DFT results

tetragonal CaZrRh2 (P4/mmm)
functional: r2SCAN meta-GGA
calcium electric field gradient (Vzz): -1.69 ×10²¹ V/m²
Ca quadrupolar asymmetry parameter ηQ: 0.00
magnitude of e²qQ/h at the Ca site: 1.67 MHz
highest NQR transition frequency for Ca: 0.357 MHz
zirconium electric field gradient (Vzz): 1.31 ×10²¹ V/m²
Zr quadrupolar asymmetry parameter ηQ: 0.00

Rh3Pt7 (C2/m)
functional: r2SCAN meta-GGA
electronic density of states N(EF) with SO coupling: 1.45 per eV per atom
cohesive energy Ec including the spin-orbit interaction: 5.20 eV atom⁻¹

monoclinic Ba4RhCu (P2/m)
functional: r2SCAN+rVV10
remark: metallic, and in good metals electrons carry most of the heat
K/G: 2.13
longitudinal sound velocity vL: 2.10 km/s
sound velocity vT (shear mode): 1.13 km/s
average sound speed v_avg: 1.26 km/s
Debye temperature TD: 107 K
minimum lattice thermal conductivity: 0.20 W m⁻¹ K⁻¹

rhombohedral Mg2SbN (R-3m)
functional: r2SCAN meta-GGA
E_f: -0.66 eV atom⁻¹

monoclinic BaSr2Al2Sb4 (C2/m)
functional: r2SCAN+rVV10
electronic density of states N(EF) with SO coupling: 0.05 per eV per atom

BaSrMnO4 (I4mm)
functional: r2SCAN+U shifted to the HSE06 gap
computed excess of the optical onset over the energy gap: 0.16 eV
direct absorption edge (α = 10 μm⁻¹): 2.88 eV
589 nm absorption coefficient due to k-conserving transitions: 0.17 per μm
ideal solar cell efficiency η (thickness L = 0.5 μm, direct absorption): 17.8 %

monoclinic KBaSiO3(OH) (P2_1)
functional: r2SCAN + SOC
valence-band spin-splitting energy: 0.00 meV
VB spin-splitting coefficient α: 0.05 eV Å
conduction-band spin splitting: 0.00 meV

Ba3Pt4Sb4 (Immm)
functional: r2SCAN+rVV10
shear modulus of elasticity: 29.0 GPa
elastic modulus (E): 77.4 GPa
Poisson's ratio σ: 0.34
density: 9.40 g cm⁻³
bulk modulus −V(∂P/∂V): 77.2 GPa
universal anisotropy factor AU: 0.73

orthorhombic BaGeO3 (P2_12_12_1)
functional: r2SCAN meta-GGA
ΔE(VB1–VB2): 0.00 eV

orthorhombic SrSc2Te4 (Pnma)
functional: r2SCAN+rVV10
K/G: 1.87
longitudinal sound velocity vL: 3.99 km/s
sound velocity vT (shear mode): 2.23 km/s
average sound speed v_avg: 2.48 km/s
Debye temperature TD: 236 K
minimum lattice thermal conductivity: 0.48 W m⁻¹ K⁻¹

CaZrGeO5 (C2/c)
functional: HSE06 hybrid DFT
computed lowest direct bandgap: 5.67 eV
computed Eg (with SOC): 5.66 eV

rhombohedral Sc4Ru3Ge (R-3m), Ru-99 Moessbauer spectrometry
functional: r2SCAN meta-GGA
average Mössbauer isomer shift (IS) referenced to ruthenium metal: -0.10 mm/s

tetragonal Ti4WCo5 (P4/mmm)
functional: r2SCAN meta-GGA
d ln μ/d ln V of the magnetic moment μ: 1.64
bulk modulus −V(∂P/∂V): 178 GPa

rhombohedral La3AmZr4O14 (R-3m)
functional: r2SCAN meta-GGA
E_f: -3.73 eV atom⁻¹

monoclinic RaVF6 (C2/m)
functional: r2SCAN+U
electron effective mass m*: 13.00 m0

tetragonal CeThN2Te (I4mm)
functional: r2SCAN shifted to the HSE06 gap + SOC
n⊥c (λ = 589 nm): 3.72
index of refraction along c at a wavelength of 589 nm: 3.66

hexagonal TiWP (P-62m)
functional: r2SCAN meta-GGA
interband contribution to ε2 at 3 eV: 21
interband contribution to ε2 at 5 eV: 9.0

monoclinic KCrSnO4 (Pm)
functional: HSE06 hybrid DFT
computed Eg: 4.23 eV

monoclinic MgAg3Zn (C2/c)
functional: r2SCAN meta-GGA
interband contribution to ε2 at 0.5 eV: 80
interband contribution to ε2 at 0.75 eV: 37
interband contribution to ε2 at 1 eV: 21
interband contribution to ε2 at 1.25 eV: 11
interband contribution to ε2 at 1.5 eV: 7.0
interband contribution to ε2 at 2 eV: 5.9

YMg9Cu2 (I41/amd)
functional: r2SCAN meta-GGA
interband contribution to ε2 at 3 eV: 8.4
interband contribution to ε2 at 5 eV: 2.0

tetragonal TbFeSi (P4/nmm)
functional: r2SCAN meta-GGA
5d-projected electron count per Tb site in the occupied bands: 2.3
terbium 5d band centre (filled states only, Fermi level at zero): -2.34 eV
3d-projected electron count per Fe site in the occupied bands: 6.8
iron 3d band centre (filled states only, Fermi level at zero): -2.58 eV
3p-projected electron count per Si site in the occupied bands: 3.2
silicon 3p band centre (filled states only, Fermi level at zero): -3.11 eV

monoclinic MnH2Se2 (C2/m)
functional: r2SCAN+rVV10
interband contribution to ε2 at 0.5 eV: 0.01
interband contribution to ε2 at 0.75 eV: 4.4
interband contribution to ε2 at 1 eV: 8.8
interband contribution to ε2 at 1.25 eV: 13
interband contribution to ε2 at 1.5 eV: 16
interband contribution to ε2 at 2 eV: 7.8

LaRh2Zn3 (P6/mmm)
functional: r2SCAN meta-GGA
5d-projected electron count per La site in the occupied bands: 2.4
lanthanum 5d band centre (filled states only, Fermi level at zero): -2.53 eV
4f-projected electron count per La site in the occupied bands: 0.2
lanthanum 4f band centre (filled states only, Fermi level at zero): -1.88 eV
4d-projected electron count per Rh site in the occupied bands: 8.7
rhodium 4d band centre (filled states only, Fermi level at zero): -2.12 eV

hexagonal WO3 (P6_3cm)
functional: r2SCAN meta-GGA
pressure derivative of the band gap: -53.1 meV/GPa
computed band gap volume deformation potential: 7.02 eV
bulk modulus −V(∂P/∂V): 132 GPa
experiment: WO3 (P21/c): bulk modulus = 27 GPa

tetragonal BaAg2In2 (I4/mmm)
functional: r2SCAN meta-GGA
indium electric field gradient (Vzz): -5.89 ×10²¹ V/m²
In quadrupolar asymmetry parameter ηQ: 0.00
magnitude of e²qQ/h at the In site: 110 MHz
highest NQR transition frequency for In: 18.3 MHz

Ba4GeBi (C2/c)
functional: r2SCAN meta-GGA
magnitude of e²qQ/h at the Bi site: 169 MHz
highest NQR transition frequency for Bi: 27.6 MHz

orthorhombic LiTaO3 (Pnma)
functional: r2SCAN meta-GGA
magnitude of e²qQ/h at the Ta site: 241 MHz
highest NQR transition frequency for Ta: 50.0 MHz

SrZnSn (P63/mmc)
functional: r2SCAN meta-GGA
3d-projected electron count per Zn site in the occupied bands: 10
zinc 3d band centre (filled states only, Fermi level at zero): -7.83 eV
5s-projected electron count per Sn site in the occupied bands: 1.7
tin 5s band centre (filled states only, Fermi level at zero): -7.66 eV
5p-projected electron count per Sn site in the occupied bands: 4.3
tin 5p band centre (filled states only, Fermi level at zero): -2.17 eV

orthorhombic C13H14Cl2CoN2 (Imm2)
functional: r2SCAN+rVV10
shear modulus of elasticity: 9.1 GPa
elastic modulus (E): 22.9 GPa
Poisson's ratio σ: 0.26
density: 1.75 g cm⁻³
bulk modulus −V(∂P/∂V): 15.2 GPa
universal anisotropy factor AU: 0.69

tetragonal Sr2ZrNbO6 (P4/mmm)
functional: r2SCAN meta-GGA
Sr 4d PDOS at EF (states/eV/Sr atom): 0.026
Zr 4d PDOS at EF (states/eV/Zr atom): 0.12
Nb 4d PDOS at EF (states/eV/Nb atom): 0.95
O 2p PDOS at EF (states/eV/O atom): 0.031

monoclinic Sc4GeSbTe2 (P2/m)
functional: r2SCAN meta-GGA
Te 5p PDOS at EF (states/eV/Te atom): 0.052

SrCu3Hf4O12 (Im-3)
functional: r2SCAN meta-GGA
mean atomic volume: 11.7 Å^3/atom